Compound & Symmetry & Case & Functional & Remark & Ionisation energy by HSE06 at the most stable face [eV] & Electron affinity by HSE06 [eV] \\
\hline
ordered GeTe0.5Se0.5 & No. 166 & (10-14) face & HSE06, as a correction to r2SCAN+rVV10 & the crystal distorts in a learned potential & 4.17 & 3.69 \\